Calculated properties

NbW₅B₃(1 0 0) surface in #46
functional: r2SCAN+rVV10
E_surf: 3.32 J m⁻²

LiBAs in #164
functional: DFT-HSE06
computed min. direct gap: 1.49 eV

Ti₅V₂O₁₃ in #2
functional: r2SCANh
computed min. direct gap: 1.67 eV
crystallographic density D_x: 4.40 g/cm^3
E_compound − E_competing phases: 13 meV per atom

ScRu₂Ge₂ in #57
functional: DFT-r2SCAN
G: 83 GPa
E: 215 GPa

AgAl₂AsTe₂ in #119, carriers: holes
functional: full matrix elements in PBEsol, on HSE06's bands
mobility of holes computed using the full matrix elements: 310 cm²/Vs

TlSn₂Br₅ in #140, carriers: holes
functional: DFT-HSE06
minimum vertical separation between the two highest valence bands near the VBM (HSE06): 0.05 eV

Zn₇GaCrSn₃ON₁₁(1 2 0) surface in #31, ISPIN = 1
functional: DFT-r2SCAN
E_surf: 1.31 J m⁻²

InO(NO₃) in #2, carriers: electrons
functional: HSE06 with spin-orbit coupling where it matters
conduction-band effective mass: 0.61 m₀